{"compound": "cubic Ta (tantalum metal)", "space_group": "Im3̄m", "system": "substitutional cobalt dopant (Co_Ta)", "method": "PBEsol", "site-projected magnetic moment at the solute, μ_solute [Bohr magnetons]": 0.0, "ΔM_tot (defective minus pristine cell) [Bohr magnetons]": 0.0}
{"compound": "the aqueous cleavage of the Si-Si bond of SiH3-SiH3 (a cluster model of silicon) by HF2⁻", "system": "3 further explicit waters, etchant at 1 mol/L, associative path", "method": "r2SCAN-D4/SMD//B3LYP-D4", "remark": "this method missed its lab check; the change with temperature is unreliable", "lg(k/s⁻¹) per bond from Eyring theory at 80 °C and c(etchant) = 1 mol/L": -2.1}
{"compound": "magnesium-doped wurtzite ZnO (66.7% of cation sites)", "system": "(0001) film, εxx = εyy = +1%, single SQS cell (Mg₃₂Zn₁₆O₄₈)", "method": "LDA", "remark": "not checked against measurements", "piezoelectric coupling coefficient kt^2 [%]": 29.0}
{"compound": "anatase cell of 8 TiO₂ units with 1 Al and 1 Ta occupying Ti positions", "system": "space group P4̄2m, lowest-energy configuration sampled, fully relaxed at zero pressure, a ≤ b in the parent anatase frame", "method": "LDA", "remark": "the same calculation in r2SCAN+rVV10 missed its lab check", "soft-mode wavenumber along a [cm^-1]": 223, "frequency of the soft mode polarized along b [cm^-1]": 223, "c-axis soft-mode frequency [cm^-1]": 363, "relative weight of the soft mode in the phonon part of the permittivity (E ∥ a)": 0.29, "relative weight of the soft mode in the phonon part of the permittivity (E ∥ b)": 0.29, "soft-mode share of the c-axis lattice permittivity": 0.82}
{"compound": "addition WO₂Cl₂(g) + Si₂H₆(g) → W(SiH₃O)₂Cl₂(g)", "method": "CCSD(T)//ωB97X-D3(BJ)", "remark": "not checked against measurements; strong spin-orbit coupling is left out", "ΔrH(298 K) [kJ mol⁻¹]": -45.9}
{"compound": "a free-standing (011) film of 6 cation layers cut from polar orthorhombic (Pca21) Hf0.5Zr0.5O2", "system": "polar axis c, Hf and Zr in alternate planes, 1×2 cell, with 1 × (O²⁻ added on the positive face and O²⁻ taken off on the negative face) per 75 Å² cell", "method": "r2SCAN+rVV10", "remark": "not checked against measurements", "average bond length d_avg in cation layer 1 counted from the face on the positive side of the polarization [angstrom]": 2.080, "average bond length d_avg in cation layer 2 counted from the face on the positive side of the polarization [angstrom]": 2.153, "average bond length d_avg in cation layer 3 counted from the face on the positive side of the polarization [angstrom]": 2.144, "average bond length d_avg in cation layer 4 counted from the face on the positive side of the polarization [angstrom]": 2.121, "average bond length d_avg in cation layer 5 counted from the face on the positive side of the polarization [angstrom]": 2.137, "average bond length d_avg in cation layer 6 counted from the face on the positive side of the polarization [angstrom]": 2.062}
{"compound": "(325̄4) twin grain boundary in WC-structure TaN", "method": "r2SCAN", "remark": "not checked against measurements", "γGB [J m-2]": 3.218, "V_exc/A [angstrom]": 0.57}
{"compound": "HfSi", "space_group": "Pnma", "system": "off-center N on Si's site", "method": "PBEsol", "remark": "not checked against measurements", "formation energy above that of the most favorable N site, at the Hf-rich extreme where the formation energy of a native defect falls to zero [eV]": 0.00, "formation energy above that of the most favorable N site, at the Si-rich extreme where the formation energy of a native defect falls to zero [eV]": 1.47, "defect formation energy relative to the lowest-energy N site, with chemical potentials halfway between their extremes [eV]": 0.00}